{"compound": "NaTl2YCl6", "space_group": "No. 148", "method": "r2SCAN+rVV10", "E_f [eV per atom]": -2.02}
{"compound": "CaMnPd2O6", "space_group": "No. 12", "method": "r2SCAN+U", "E_f [eV per atom]": -1.45}
{"compound": "Ni3Si", "space_group": "No. 194", "method": "r2SCAN", "E_f [eV per atom]": -0.41, "lab value": "Ni3Si (Pm-3m): formation enthalpy = -35.5 kcal/mol (298 K)"}
{"compound": "YZnPO", "space_group": "No. 166", "method": "r2SCAN+rVV10", "E_f [eV per atom]": -2.11}
{"compound": "MnCu3", "space_group": "No. 194", "method": "r2SCAN", "E_f [eV per atom]": 0.04}
{"compound": "LaPd2Ga", "space_group": "No. 62", "method": "r2SCAN", "E_f [eV per atom]": -0.90}
{"compound": "Au3IBr", "space_group": "No. 63", "method": "r2SCAN+D4", "E_f [eV per atom]": -0.02}
{"compound": "Pd2Au7P", "space_group": "No. 63", "method": "r2SCAN", "E_f [eV per atom]": -0.07}
{"compound": "LiZr5Sb3", "space_group": "No. 193", "method": "r2SCAN", "E_f [eV per atom]": -0.66}
{"compound": "LiCu2P", "space_group": "No. 63", "method": "r2SCAN", "E_f [eV per atom]": -0.35}
{"compound": "BiB3O6", "space_group": "C2", "method": "r2SCAN+rVV10", "E_f [eV per atom]": -2.33}
{"compound": "KCuH2", "space_group": "No. 122", "method": "r2SCAN", "E_f [eV per atom]": -0.15}
{"compound": "Ca5Fe3O12", "space_group": "No. 1", "method": "r2SCAN", "E_f [eV per atom]": -2.32}
{"compound": "SbB3O6", "space_group": "No. 5", "method": "r2SCAN+rVV10", "E_f [eV per atom]": -2.32}
{"compound": "Ta2WRu", "space_group": "No. 225", "method": "r2SCAN", "E_f [eV per atom]": -0.32}
{"compound": "Mg2V2O5", "space_group": "C2/m", "method": "r2SCAN+rVV10", "E_f [eV per atom]": -2.76}
{"compound": "Pd3H4", "space_group": "No. 215", "method": "r2SCAN", "E_f [eV per atom]": 0.01}
{"compound": "BaPbMgF6", "space_group": "No. 107", "method": "r2SCAN", "E_f [eV per atom]": -3.54}
{"compound": "tetragonal SrTiO3", "space_group": "No. 140", "method": "HSE06", "E_f [eV per atom]": -3.27, "lab value": "SrTiO3 (cubic, Pm-3m): formation enthalpy = -3.4631 eV/atom (298 K)"}
{"compound": "CoCrO(PO4)", "space_group": "No. 15", "method": "PBE+U", "E_f [eV per atom]": -2.21}
{"compound": "PaIr2Ga", "space_group": "P63/mmc", "method": "r2SCAN", "E_f [eV per atom]": -0.82}
{"compound": "KMgSb", "space_group": "No. 129", "method": "r2SCAN", "E_f [eV per atom]": -0.75}
{"compound": "NaCuPd2O4", "space_group": "No. 131", "method": "r2SCAN", "E_f [eV per atom]": -0.93}
{"compound": "NbBe2H9", "space_group": "No. 89", "method": "r2SCAN", "E_f [eV per atom]": -0.01}
{"compound": "BaAs2O6", "space_group": "No. 227", "method": "r2SCAN", "E_f [eV per atom]": -1.83}
{"compound": "Cu2(CO3)Br2", "space_group": "C2", "method": "r2SCAN+rVV10", "E_f [eV per atom]": -0.83}
{"compound": "KCaCl3", "space_group": "No. 148", "method": "r2SCAN+rVV10", "E_f [eV per atom]": -2.60, "lab value": "KCaCl3 (orthorhombic, Pnma): formation enthalpy = -1244.3 kJ/mol (298 K)"}
{"compound": "Bi2Cu7S7", "space_group": "No. 156", "method": "r2SCAN", "E_f [eV per atom]": -0.25}
{"compound": "BaPtH4", "space_group": "No. 15", "method": "r2SCAN", "E_f [eV per atom]": -0.66}
{"compound": "UMgSn", "space_group": "P4/nmm", "method": "PBE", "E_f [eV per atom]": 0.09}
{"compound": "ScIr3Al2", "space_group": "P-3m1", "method": "r2SCAN", "E_f [eV per atom]": -1.06}
{"compound": "RbScO2", "space_group": "P63/mmc", "system": "no spin", "method": "r2SCAN", "E_f [eV per atom]": -2.94}